Computed values

With LDA, we obtain for Sb substituting for Sn in Ti3Sn (Pm-3m) (1 in 8) (remark: doubtful: it includes the strain energy of another functional's geometry) a substitution energy E_sub of -0.26 eV.

With PBEsol, we obtain for a substitutional platinum impurity at the rhodium site (11-fold site) in SrRh₆Sb₃As (P6̄m2) (1 in every 18 substituted) a substitution energy E_sub of 0.36 eV.

Calculations on a substitutional nitrogen impurity at the phosphorus site (next to 4 In) in In₂Ga₅P₃Sb₄ (Cm) (1 in every 9 substituted) with r²SCAN+D4 yield a substitution energy E_sub of 1.31 eV.

Calculations on a substitutional bismuth impurity at the barium site (10-fold site) in BaIrO₃ (barium iridium trioxide) (C2/c) (1 in every 6 substituted) with r2SCAN yield a substitution energy E_sub of 4.67 eV.

With LDA, we obtain for Nb substituting for Al in wurtzite AlN (P63mc) (1 in 24) (remark: doubtful: it includes the strain energy of another functional's geometry) a substitution energy E_sub of 4.52 eV.

With MS1, we obtain for a substitutional vanadium impurity at the indium site in Nb₃In (Pm3̄n) (1 in every 8 substituted) (remark: doubtful: it includes the strain energy of another functional's geometry) a substitution energy E_sub of -0.19 eV.

Calculations on a substitutional germanium impurity at the indium site (6-fold site) in Ni₂AgIn (P3̄m1) (1 in every 9 substituted) with HSE06 (remark: doubtful: it includes the strain energy of another functional's geometry) yield a substitution energy E_sub of -0.39 eV.

With rVV10, we obtain for a substitutional nitrogen impurity at the sulfur site (site 2 of 2) in Hf₃TiS₄Se₄ (P3̄m1) (1 in every 12 substituted) a substitution energy E_sub of 1.40 eV.

Calculations on a substitutional aluminum impurity at the magnesium site (site 2 of 2) in ordered Ba₂.₅Ca₀.₅Mg₂ (P4/mmm) (1 in every 16 substituted) with r2SCAN yield a substitution energy E_sub of -0.16 eV.

With PBEsol, we obtain for a substitutional arsenic impurity at the sulfur site (site 2 of 3) in ordered CdS₀.₇₅Te₀.₂₅ (R3m) (1 in every 12 substituted) a substitution energy E_sub of 1.85 eV.

With optPBE-vdW, we obtain for a substitutional lithium impurity at the copper site (4-fold site) in Y₂Cu₃GaGe₄ (C222) (1 in every 9 substituted) (remark: doubtful: it includes the strain energy of another functional's geometry) a substitution energy E_sub of -0.68 eV.

With r2SCAN, we obtain for a substitutional nickel impurity at the rhodium site in LiScRhSb (F4̄3m) (1 in every 8 substituted) a substitution energy E_sub of 1.89 eV.